Relaxed structures from a DFT study of interstitial O near the interface of amorphous Al2O3 on amorphous In3GaZn2O8

They can include metastable forms and reference structures, such as a clean host or a free molecule. Learned potentials proposed many of the starting structures, and made any amorphous part.

A periodic cell (Al52Ga10In30O159Zn20, charge -1, net moment 1 μB), relaxed in r2SCAN:
271
Lattice="11 0 0 0 11 0 0 0 26.1985" pbc="T T T"
O 7.52 9.478 0.24
O 0.327 10.071 0.19
In 8.23 3.541 0.389
In 2.544 3.755 0.63
O 5.532 7.179 0.623
Zn 6.913 0.244 0.796
Zn 3.589 0.349 0.781
O 9.21 5.201 1.018
Ga 5.723 5.291 1.04
O 5.969 3.21 1.141
In 3.452 7.466 1.085
O 1.297 7.739 1.137
In 9.378 9.102 1.069
O 3.845 5.227 1.411
In 0.081 6.035 1.412
Zn 0.034 2.437 1.612
O 9.167 2.259 1.707
O 3.264 9.679 1.737
O 3.291 2.047 1.921
Zn 1.325 9.708 1.943
O 1.028 3.997 2.253
O 5.847 0.124 2.429
O 9.446 7.503 2.42
O 0.857 0.807 2.546
O 8.857 10.511 2.575
Zn 8.457 5.733 2.733
In 5.343 2.136 2.789
O 6.519 5.646 2.755
O 3.904 7.271 3.154
Zn 4.13 5.194 3.417
Ga 10.335 0.095 3.494
Ga 2.336 1.541 3.475
Zn 8.864 2.723 3.542
O 0.567 6.52 3.619
O 0.261 9.449 3.646
In 4.268 9.442 3.58
O 7.159 1.964 3.953
O 9.441 4.501 4.019
Ga 10.193 7.745 4.14
O 4.722 3.531 4.199
O 6.152 8.915 4.184
In 7.265 10.696 4.159
O 3.508 0.344 4.288
In 0.654 4.441 4.308
Zn 2.305 7.124 4.311
O 10.031 1.485 4.607
In 6.437 6.887 4.591
O 2.668 5.288 4.824
O 1.764 2.581 4.886
O 8.549 7.136 5.031
O 2.955 8.701 5.259
Zn 1.195 9.497 5.399
In 6.305 2.867 5.647
O 8.817 10.148 5.614
O 6.861 4.988 5.685
O 10.851 8.107 5.919
O 6.318 0.468 5.982
Zn 4.295 0.482 6.054
In 8.971 4.963 6.08
In 3.13 3.906 6.222
O 0.129 4.855 6.293
O 5.194 6.944 6.297
In 9.186 1.031 6.496
Zn 1.181 1.604 6.543
O 4.49 2.364 6.599
O 8.126 2.934 6.752
In 8.878 8.399 6.906
O 1.144 10.665 6.891
Zn 0.39 6.569 7.077
In 3.903 8.231 7.175
Zn 5.895 5.48 7.337
O 10.609 2.068 7.493
O 4.295 10.28 7.617
O 9.369 6.4 7.662
O 2.126 2.843 7.76
O 1.802 7.739 7.89
In 6.445 10.745 8.004
O 4.187 4.721 8.066
O 7.193 8.738 8.102
Ga 0.931 9.45 8.235
O 8.386 0.537 8.399
In 4.011 2.533 8.702
O 10.188 9.099 8.81
O 5.975 1.72 8.872
In 7.813 2.763 8.876
O 6.847 4.807 8.925
In 0.377 3.003 9.148
Zn 8.653 5.587 9.276
O 4.412 8.026 9.303
O 9.449 3.84 9.758
Zn 2.248 7.459 9.848
O 1.815 9.613 9.854
In 3.945 10.088 9.868
O 3.268 1.059 9.993
In 4.841 5.188 10.057
In 6.598 8.225 10.091
In 9.282 0.047 10.198
O 6.056 10.303 10.192
O 10.889 1.285 10.34
O 1.842 3.704 10.433
O 8.515 7.173 10.438
Ga 10.169 8.026 10.397
O 0.515 6.837 10.648
Zn 1.518 0.4 10.693
O 4.654 3.223 10.693
Zn 5.969 1.523 10.886
O 7.968 1.643 10.893
O 3.191 6.263 11.051
O 6.037 6.427 11.212
O 9.893 9.515 11.537
Ga 3.048 2.713 11.581
In 1.417 5.228 11.91
In 9.201 2.872 11.992
O 3.694 9.537 12.007
Zn 7.915 6.289 12.163
O 2.13 1.266 12.327
In 4.468 7.46 12.258
O 10.873 3.858 12.527
O 6.213 8.647 12.506
O 5.28 1.301 12.69
O 8.082 4.519 12.791
Zn 5.418 10.397 12.809
O 2.978 4.051 12.857
O 10.04 1.272 13.301
O 8.636 7.649 13.364
Ga 9.924 8.982 13.351
Ga 0.859 1.396 13.609
In 2.426 9.403 13.642
O 0.619 8.296 13.663
O 0.889 5.553 14.042
O 3.4 7.485 13.968
Ga 5.922 2.119 14.19
Al 10.945 4.104 14.279
O 7.738 2.317 14.416
O 5.785 3.962 14.406
Zn 3.892 4.438 14.393
Al 7.737 4.187 14.511
In 7.077 8.474 14.467
O 6.282 10.396 14.632
O 1.313 10.889 14.565
O 0.985 2.78 14.788
Al 0.695 7.015 14.903
O 9.446 9.881 14.91
In 9.208 1.028 15.26
O 9.475 4.069 15.278
O 7.421 5.698 15.525
O 10.1 7.207 15.626
O 3.072 9.348 15.707
Al 3.622 7.599 15.817
O 5.273 1.579 15.911
O 4.031 5.747 15.898
O 5.575 7.639 15.86
Al 6.132 0.049 16.239
O 1.891 6.878 16.172
O 3.031 3.51 16.285
Al 5.778 5.795 16.337
Al 1.839 10.5 16.259
Al 9.821 8.881 16.421
O 7.974 8.341 16.476
Al 1.277 2.594 16.566
Al 8.7 6.544 16.631
Al 2.353 5.178 16.655
O 7.816 0.304 16.783
O 10.454 1.958 16.793
O 2.159 1.105 16.852
Al 4.542 2.848 16.96
O 0.66 4.319 16.953
O 0.321 9.762 16.954
Al 9.777 3.622 17.147
O 5.698 4.191 17.28
O 5.457 9.849 17.348
Al 6.432 8.283 17.428
O 8.009 2.827 17.7
O 8.87 5.125 17.708
O 9.855 7.588 17.789
O 6.68 6.463 17.901
O 3.881 7.735 17.852
Al 7.25 4.349 18.13
O 2.602 10.253 18.244
Al 7.899 1.201 18.304
Al 4.075 9.395 18.338
O 2.522 5.311 18.409
O 4.215 2.018 18.459
Al 2.547 1.123 18.706
O 1.457 2.598 18.697
Al 0.836 9.661 18.692
Al 2.683 6.966 18.913
Al 1.073 4.378 19.033
O 10.207 3.503 19.067
O 1.324 8.024 19.112
O 6.452 0.613 19.164
O 6.781 8.584 19.194
O 9.285 0.932 19.372
Al 10.865 1.883 19.41
O 10.198 9.238 19.42
O 0.811 0.284 19.512
O 0.047 5.748 19.476
Al 7.163 6.849 19.663
Al 10.592 7.465 19.714
Al 9.405 5.032 19.817
O 7.409 4.709 19.863
Al 5.052 1.561 19.978
O 8.86 6.805 20.019
O 4.502 9.385 20.134
Al 6.341 10.025 20.267
Al 9.42 10.455 20.326
O 3.319 0.917 20.419
O 3.393 6.809 20.521
O 5.883 6.425 20.832
O 1.842 4.309 20.854
O 5.858 2.848 20.987
O 7.908 10.24 21.085
O 0.416 1.963 21.199
Al 6.1 4.662 21.285
Al 4.776 7.794 21.276
Al 0.917 0.261 21.417
O 5.528 0.379 21.388
O 9.766 4.649 21.547
O 0.074 7.484 21.517
O 2.009 9.87 21.524
Al 3.743 10.501 21.481
Al 2.891 5.523 21.605
O 10.352 10.554 21.781
O 6.122 8.787 21.977
Al 1.33 3.134 22.051
O 4.32 4.623 22.201
Al 6.466 1.694 22.309
Al 1.601 8.181 22.314
Al 0.012 5.817 22.387
O 3.559 8.31 22.552
O 8.126 2.312 22.686
O 1.799 6.336 22.732
Al 7.492 9.597 22.665
O 7.127 4.878 22.811
Al 8.782 4.136 22.927
O 2.713 2.452 23.003
O 0.566 4.075 23.283
O 3.924 10.937 23.299
Al 10.407 10.055 23.439
O 0.974 0.463 23.456
Al 4.101 3.433 23.496
O 8.931 8.949 23.475
O 6.965 0.102 23.569
O 5.537 2.405 23.688
O 9.745 5.924 23.683
O 0.679 8.823 23.83
Al 2.608 0.902 23.883
O 4.943 6.465 24.089
Al 6.492 5.781 24.212
Al 4.07 7.933 24.181
Al 8.523 1.558 24.262
Al 5.355 10.819 24.349
Al 9.193 7.406 24.38
O 9.788 0.359 24.598
O 9.299 3.397 24.584
O 7.496 7.136 24.821
O 5.314 9.114 24.818
Al 0.04 3.876 24.925
O 3.968 3.412 25.288
O 2.755 8.056 25.331
Al 0.5 0.632 25.361
O 2.322 0.657 25.569
O 7.422 1.81 25.647
Al 5.646 2.603 25.582
O 6.548 4.631 25.565
Al 0.962 8.413 25.593
O 5.152 0.779 25.836
O 0.423 2.363 25.849
O 10.207 7.769 25.779
Al 6.487 8.223 25.811
O 0.983 4.973 25.946

A periodic cell (Al52Ga10In30O159Zn20, net moment 2 μB), relaxed in r2SCAN:
271
Lattice="11 0 0 0 11 0 0 0 26.1985" pbc="T T T"
O 7.52 9.478 0.244
O 0.353 10.088 0.185
In 8.288 3.538 0.307
In 2.539 3.754 0.641
O 5.529 7.143 0.618
Zn 3.581 0.354 0.799
Zn 6.927 0.239 0.856
O 9.221 5.21 1
O 5.937 3.199 1.144
Ga 5.723 5.251 1.061
In 3.45 7.447 1.106
In 9.374 9.109 1.109
O 1.298 7.742 1.151
O 3.839 5.22 1.424
In 0.091 6.026 1.431
Zn 0.022 2.442 1.608
O 9.151 2.271 1.687
O 3.263 9.671 1.733
O 3.274 2.047 1.925
Zn 1.325 9.72 1.957
O 1.014 4.003 2.251
O 5.822 0.125 2.444
O 9.428 7.499 2.436
O 0.841 0.812 2.545
O 8.835 10.541 2.567
Zn 8.452 5.717 2.715
In 5.325 2.141 2.805
O 6.518 5.636 2.761
O 3.902 7.268 3.167
Zn 4.121 5.199 3.432
Ga 10.318 0.103 3.505
Ga 2.319 1.54 3.48
Zn 8.842 2.735 3.522
O 0.561 6.52 3.623
In 4.262 9.444 3.586
O 0.24 9.456 3.641
O 7.146 1.965 3.954
O 9.433 4.505 4.014
O 4.709 3.537 4.213
Ga 10.182 7.737 4.151
O 6.151 8.912 4.174
In 7.251 10.699 4.177
O 3.498 0.347 4.288
In 0.641 4.437 4.317
Zn 2.297 7.125 4.324
O 10.014 1.506 4.599
In 6.435 6.888 4.593
O 2.652 5.289 4.83
O 1.753 2.583 4.889
O 8.542 7.138 5.049
O 2.948 8.707 5.259
Zn 1.185 9.499 5.394
O 8.823 10.157 5.605
In 6.302 2.87 5.654
O 6.854 4.99 5.688
O 10.85 8.108 5.921
O 6.309 0.468 5.987
Zn 4.284 0.483 6.058
In 8.962 4.976 6.078
In 3.132 3.905 6.218
O 0.114 4.856 6.3
O 5.189 6.95 6.298
In 9.182 1.042 6.491
Zn 1.184 1.602 6.549
O 4.487 2.363 6.603
O 8.126 2.941 6.754
In 8.876 8.408 6.909
O 1.15 10.665 6.887
Zn 0.386 6.569 7.083
In 3.898 8.236 7.177
Zn 5.889 5.486 7.338
O 10.611 2.051 7.505
O 4.289 10.284 7.624
O 9.369 6.411 7.669
O 2.124 2.849 7.757
O 1.799 7.743 7.894
In 6.439 10.751 8.009
O 4.186 4.723 8.068
O 7.19 8.745 8.101
Ga 0.932 9.455 8.234
O 8.38 0.541 8.393
In 4.01 2.542 8.702
O 10.187 9.114 8.815
O 5.971 1.724 8.873
In 7.81 2.768 8.872
O 6.847 4.812 8.925
In 0.38 3.015 9.139
Zn 8.649 5.595 9.275
O 4.404 8.032 9.309
O 9.45 3.848 9.76
Zn 2.256 7.463 9.848
O 1.812 9.629 9.856
In 3.94 10.102 9.867
O 3.26 1.077 10.005
In 4.847 5.191 10.057
In 6.597 8.227 10.083
In 9.283 0.052 10.187
O 6.051 10.304 10.203
O 10.872 1.315 10.366
O 1.842 3.704 10.431
O 8.517 7.18 10.445
Ga 10.174 8.03 10.394
Zn 1.501 0.412 10.687
O 4.659 3.229 10.697
O 0.524 6.849 10.656
Zn 5.972 1.545 10.886
O 7.969 1.65 10.887
O 3.196 6.263 11.058
O 6.04 6.433 11.213
O 9.893 9.521 11.537
Ga 3.049 2.7 11.568
In 9.227 2.892 11.945
In 1.429 5.231 11.903
O 3.708 9.543 12.006
Zn 7.919 6.288 12.159
O 2.127 1.258 12.33
In 4.472 7.47 12.253
O 10.874 3.891 12.528
O 6.225 8.645 12.513
O 5.286 1.307 12.69
O 8.089 4.516 12.792
Zn 5.443 10.404 12.788
O 2.968 4.033 12.853
O 10.032 1.302 13.303
Ga 9.931 8.983 13.341
O 8.655 7.635 13.384
Ga 0.852 1.408 13.601
In 2.431 9.423 13.624
O 0.628 8.301 13.662
O 3.397 7.496 13.967
O 0.93 5.542 14.075
Ga 5.92 2.135 14.184
Al 10.946 4.114 14.277
O 5.782 3.979 14.415
Zn 3.897 4.469 14.36
O 7.728 2.33 14.456
Al 7.745 4.187 14.508
In 7.087 8.48 14.461
O 6.298 10.398 14.628
O 1.292 10.89 14.553
O 0.967 2.78 14.8
Al 0.727 7.023 14.896
O 9.449 9.882 14.904
In 9.208 1.034 15.251
O 9.483 4.089 15.292
O 7.427 5.693 15.534
O 10.116 7.206 15.615
O 3.071 9.363 15.704
Al 3.63 7.614 15.806
O 5.269 1.581 15.9
O 4.026 5.752 15.889
O 5.585 7.638 15.857
Al 6.14 0.058 16.226
O 1.896 6.896 16.194
Al 1.824 10.504 16.231
O 3.014 3.512 16.292
Al 5.775 5.791 16.32
Al 9.823 8.886 16.405
O 7.989 8.329 16.481
Al 1.27 2.592 16.569
Al 2.354 5.181 16.642
Al 8.714 6.53 16.607
O 7.822 0.311 16.786
O 2.15 1.096 16.849
O 10.445 1.96 16.812
Al 4.541 2.858 16.935
O 0.652 4.324 16.993
O 0.321 9.764 16.957
Al 9.769 3.625 17.15
O 5.693 4.198 17.28
O 5.477 9.859 17.348
Al 6.439 8.28 17.423
O 8.009 2.843 17.722
O 8.88 5.136 17.724
O 9.877 7.568 17.759
O 3.9 7.758 17.838
O 6.676 6.458 17.913
Al 7.246 4.374 18.125
Al 7.908 1.209 18.3
Al 4.092 9.415 18.333
O 2.609 10.257 18.271
O 4.218 2.018 18.431
O 2.513 5.321 18.405
Al 2.557 1.126 18.688
O 1.45 2.581 18.694
Al 0.85 9.67 18.687
Al 2.696 6.982 18.866
Al 1.068 4.363 19.009
O 10.209 3.507 19.093
O 1.315 8.011 19.089
O 6.463 0.621 19.176
O 6.794 8.588 19.197
O 9.284 0.928 19.385
Al 10.865 1.877 19.412
O 10.201 9.229 19.415
O 0.807 0.273 19.534
O 0.057 5.732 19.574
Al 10.57 7.447 19.56
Al 7.173 6.856 19.662
Al 5.058 1.58 19.94
O 7.416 4.723 19.87
Al 9.385 5.008 19.857
O 8.878 6.806 20.038
O 4.517 9.408 20.144
Al 6.356 10.033 20.263
Al 9.428 10.447 20.328
O 3.338 0.949 20.406
O 3.426 6.822 20.468
O 1.864 4.255 20.808
O 5.901 6.443 20.848
O 5.844 2.881 20.954
O 7.918 10.225 21.101
O 0.404 1.955 21.216
Al 6.09 4.688 21.281
Al 4.777 7.802 21.277
Al 0.921 0.259 21.427
O 5.542 0.405 21.4
Al 2.897 5.503 21.484
O 0.094 7.513 21.481
O 2.059 9.892 21.537
Al 3.781 10.562 21.468
O 9.705 4.598 21.602
O 10.382 10.494 21.777
Al 1.364 3.111 22.039
O 6.102 8.798 21.994
O 4.288 4.63 22.18
Al 6.402 1.752 22.271
Al 10.964 5.706 22.424
Al 1.685 8.267 22.363
O 1.699 6.382 22.502
O 3.555 8.231 22.588
O 8.088 2.202 22.712
Al 7.503 9.546 22.666
O 7.112 4.823 22.811
Al 8.696 3.955 22.912
O 2.731 2.43 22.993
O 0.643 4.112 23.265
O 3.935 10.917 23.302
O 0.975 0.449 23.459
Al 4.09 3.453 23.505
O 8.959 8.93 23.454
Al 10.432 10.045 23.453
O 6.992 0.019 23.645
O 5.527 2.413 23.679
O 9.865 6.035 23.724
O 0.707 8.811 23.828
Al 2.616 0.891 23.893
O 4.955 6.404 24.085
Al 8.332 1.259 24.239
Al 6.517 5.751 24.229
Al 4.094 7.872 24.217
Al 9.205 7.431 24.426
Al 5.341 10.771 24.385
O 9.774 0.312 24.596
O 9.311 3.513 24.553
O 7.502 7.13 24.82
O 5.308 9.071 24.839
Al 0.04 3.92 24.907
O 3.962 3.418 25.286
O 2.747 7.999 25.326
Al 0.493 0.652 25.373
O 2.319 0.687 25.576
Al 5.634 2.599 25.6
O 6.563 4.598 25.57
Al 0.967 8.417 25.622
O 7.411 1.784 25.652
O 5.138 0.77 25.832
O 0.391 2.385 25.826
O 10.203 7.824 25.812
Al 6.497 8.202 25.842
O 1.005 4.99 25.937

A periodic cell (Al52Ga10In30O159Zn20, charge -1, net moment 1 μB), relaxed in r2SCAN:
271
Lattice="11 0 0 0 11 0 0 0 26.1985" pbc="T T T"
O 0.367 10.138 0.193
In 8.308 3.524 0.289
O 7.516 9.462 0.253
In 2.542 3.775 0.601
O 5.565 7.134 0.594
Zn 6.857 0.209 0.817
Zn 3.543 0.39 0.755
O 9.243 5.204 0.995
Ga 5.742 5.25 1.042
O 5.954 3.198 1.138
In 3.485 7.469 1.079
In 9.377 9.137 1.121
O 1.333 7.776 1.154
O 3.859 5.227 1.409
In 0.104 6.069 1.414
Zn 0.036 2.489 1.571
O 9.166 2.284 1.7
O 3.283 9.714 1.719
O 3.301 2.072 1.912
Zn 1.343 9.742 1.944
O 1.036 4.03 2.25
O 5.845 0.13 2.469
O 0.862 0.853 2.54
O 9.435 7.511 2.455
O 8.863 10.543 2.603
Zn 8.473 5.713 2.703
In 5.347 2.153 2.808
O 6.533 5.641 2.76
O 3.935 7.301 3.141
Zn 4.151 5.218 3.408
Ga 10.361 0.136 3.493
Ga 2.349 1.568 3.462
Zn 8.872 2.747 3.532
O 0.59 6.552 3.623
O 0.271 9.481 3.643
In 4.308 9.485 3.553
O 7.167 1.981 3.963
O 9.456 4.521 4.025
O 4.732 3.558 4.221
Ga 10.202 7.756 4.162
O 6.184 8.927 4.176
In 7.293 10.709 4.192
O 3.531 0.381 4.288
In 0.674 4.472 4.307
Zn 2.336 7.158 4.299
O 10.021 1.502 4.62
In 6.476 6.904 4.591
O 2.693 5.324 4.825
O 1.787 2.612 4.87
O 8.572 7.154 5.084
O 2.999 8.733 5.25
Zn 1.228 9.509 5.383
In 6.35 2.88 5.669
O 6.888 4.999 5.694
O 8.831 10.153 5.665
O 10.883 8.128 5.928
O 6.357 0.476 6.007
Zn 4.331 0.493 6.056
In 8.998 4.993 6.092
In 3.201 3.906 6.174
O 0.149 4.881 6.296
O 5.266 6.995 6.324
In 9.208 1.038 6.524
Zn 1.224 1.614 6.511
O 4.54 2.37 6.606
O 8.165 2.956 6.788
O 1.17 10.683 6.873
In 8.909 8.415 6.956
Zn 0.43 6.591 7.078
In 3.942 8.266 7.175
Zn 5.94 5.507 7.345
O 10.654 2.087 7.464
O 4.327 10.312 7.636
O 2.182 2.857 7.718
O 9.408 6.417 7.697
O 1.848 7.764 7.882
In 6.483 10.777 8.04
O 4.25 4.738 8.072
O 7.24 8.77 8.193
Ga 0.958 9.469 8.218
O 8.435 0.558 8.45
In 4.05 2.57 8.707
O 10.233 9.088 8.814
O 6.018 1.754 8.869
In 7.86 2.803 8.91
O 6.919 4.844 8.941
In 0.441 3.016 9.089
Zn 8.701 5.644 9.329
O 4.411 8.071 9.331
O 9.545 3.896 9.803
Zn 2.348 7.486 9.833
O 1.825 9.674 9.835
In 3.952 10.128 9.879
O 3.29 1.111 10.036
In 4.95 5.199 10.066
In 6.663 8.291 10.185
O 6.057 10.369 10.229
In 9.285 0.126 10.292
O 10.899 1.36 10.352
O 1.899 3.628 10.405
Ga 10.252 8.052 10.409
O 8.6 7.199 10.543
Zn 1.507 0.424 10.707
O 4.731 3.248 10.686
O 0.622 6.88 10.66
Zn 6.034 1.556 10.907
O 8.013 1.76 10.916
O 3.266 6.239 11.037
O 6.107 6.464 11.241
Ga 3.17 2.6 11.593
O 9.948 9.543 11.566
In 1.522 5.163 11.793
In 9.382 3.029 11.94
O 3.605 9.487 12.013
In 4.509 7.469 12.249
O 2.096 1.264 12.345
Zn 8.003 6.321 12.283
O 6.212 8.732 12.482
O 5.022 1.326 12.593
O 10.964 4.152 12.741
O 2.987 3.994 12.814
O 8.082 4.499 12.764
Zn 5.261 10.421 12.792
O 10.044 1.395 13.212
Ga 9.904 9.028 13.376
O 8.591 7.724 13.517
Ga 0.848 1.398 13.635
In 2.311 9.236 13.645
O 0.491 8.117 13.753
O 3.469 7.454 13.973
Ga 5.679 2.087 14.128
O 7.496 2.198 14.157
O 5.652 3.937 14.342
Al 7.557 4.032 14.401
Zn 3.774 4.564 14.376
In 7.015 8.607 14.503
O 1.246 10.812 14.501
Al 10.907 4.188 14.552
O 6.111 10.457 14.608
O 1.549 5.334 14.723
O 10.086 5.737 14.773
O 9.403 10.072 14.829
O 0.841 2.694 14.91
Al 0.385 6.909 15.083
In 9.099 1.27 15.162
O 9.286 3.485 15.37
O 7.363 5.616 15.39
O 3.015 9.324 15.688
Al 3.649 7.612 15.821
O 5.172 1.589 15.893
O 4.009 5.78 15.941
O 5.606 7.651 15.86
Al 8.962 6.197 16.063
Al 6.067 0.085 16.234
O 1.819 6.952 16.169
Al 1.795 10.504 16.204
O 2.981 3.489 16.314
Al 5.77 5.808 16.325
O 10.166 7.536 16.296
Al 9.664 9.202 16.398
Al 2.256 5.139 16.527
O 7.947 8.635 16.543
O 7.759 0.447 16.713
Al 1.262 2.564 16.671
O 2.178 1.073 16.83
Al 4.51 2.881 16.949
O 0.252 9.888 16.949
O 0.535 4.274 16.973
O 10.504 1.878 17.167
O 5.716 4.182 17.225
Al 9.71 3.533 17.263
O 5.437 9.852 17.347
Al 6.474 8.29 17.438
O 8.877 5.164 17.523
O 7.988 2.866 17.845
O 3.82 7.743 17.815
O 6.606 6.442 17.906
Al 7.26 4.455 18.08
O 2.585 10.225 18.25
Al 7.857 1.205 18.312
O 2.428 5.319 18.316
Al 4.066 9.385 18.339
O 4.221 2.017 18.441
Al 0.813 9.634 18.632
Al 2.564 1.099 18.677
O 1.487 2.592 18.684
Al 2.655 6.938 18.878
Al 1.032 4.371 19.022
O 1.284 8 19.096
O 6.43 0.569 19.17
Al 10.809 1.817 19.181
O 10.187 3.53 19.158
O 6.77 8.565 19.209
O 10.114 9.122 19.247
O 9.231 0.856 19.36
O 0.76 0.231 19.47
O 0.018 5.772 19.481
Al 7.175 6.83 19.637
O 7.45 4.765 19.841
Al 5.046 1.54 19.942
Al 9.408 5.046 19.923
Al 10.621 7.462 19.865
O 8.882 6.831 19.99
O 4.502 9.37 20.138
Al 6.345 9.997 20.283
Al 9.422 10.36 20.259
O 3.334 0.883 20.386
O 3.403 6.787 20.474
O 1.832 4.312 20.816
O 5.894 6.42 20.83
O 5.873 2.854 20.925
O 0.41 1.936 21.135
O 7.928 10.186 21.087
Al 0.894 0.249 21.334
Al 6.089 4.67 21.262
Al 4.778 7.781 21.254
O 5.532 0.375 21.407
O 2.012 9.873 21.53
Al 3.738 10.484 21.48
Al 2.906 5.501 21.566
O 0.104 7.48 21.588
O 9.721 4.704 21.668
O 10.381 10.442 21.711
Al 1.331 3.097 21.991
O 6.121 8.773 21.973
Al 6.408 1.724 22.246
O 4.327 4.591 22.164
Al 1.647 8.182 22.357
Al 0.096 5.791 22.489
O 3.58 8.302 22.544
O 8.096 2.173 22.69
O 1.878 6.336 22.724
Al 7.528 9.509 22.655
O 7.127 4.802 22.787
O 2.728 2.412 22.936
Al 8.703 3.913 22.876
O 0.65 4.072 23.248
O 3.909 10.91 23.306
Al 10.464 10.043 23.41
O 0.928 0.449 23.452
Al 4.087 3.411 23.473
O 8.982 8.907 23.463
O 6.996 10.994 23.63
O 5.532 2.377 23.662
Al 2.574 0.889 23.849
O 10.094 6.009 23.921
O 0.724 8.822 23.855
O 4.995 6.439 24.043
Al 8.316 1.226 24.221
Al 6.536 5.739 24.2
Al 4.094 7.888 24.171
Al 9.28 7.418 24.445
Al 5.334 10.771 24.357
O 9.275 3.548 24.535
O 9.758 0.297 24.579
O 7.557 7.096 24.8
O 5.334 9.069 24.811
Al 10.99 4.067 24.866
Al 0.457 0.71 25.345
O 3.976 3.415 25.26
O 2.786 8.048 25.329
O 2.294 0.772 25.548
O 6.56 4.585 25.548
O 7.412 1.776 25.638
Al 5.647 2.606 25.58
Al 0.99 8.46 25.624
O 5.143 0.76 25.826
O 0.335 2.454 25.799
Al 6.526 8.182 25.794
O 1.032 5.032 25.947
O 10.22 7.858 25.866
